Calculated properties

BH2 adsorbed on Ir(111) precovered with 1.9 acac per nm², 1.61 nm² cell, acac: acetylacetonate
functional: optB88-vdW//rev-vdW-DF2
remark: the same calculation in rev-vdW-DF2 missed its lab check on clean surfaces
formation energy relative to BH₃(g) and H₂(g): -1.94 eV

Rh(100) with adsorbed cyclo-CCCCHCHCH
functional: r2SCAN+rVV10//rev-vdW-DF2
remark: the same calculation in rev-vdW-DF2 missed its lab check
formation energy relative to CH₄(g) and H₂(g): 7.80 eV

SiICH₃ adsorbed on Si-terminated ZrSi₂(021) (axes c < a < b)
functional: RPBE//rev-vdW-DF2
remark: the same calculation in rev-vdW-DF2 missed its lab check
formation energy relative to CH₄(g), SiH₄(g), HI(g) and H₂(g): -0.72 eV

Ru(CH₃)Cl(CO)₃ on the Al/Ru-terminated (110) surface of RuAl
functional: rev-vdW-DF2
remark: this method missed its lab check
E_form (ref. Ru(s), CH₄(g), H₂O(g), HCl(g), H₂(g)): 2.15 eV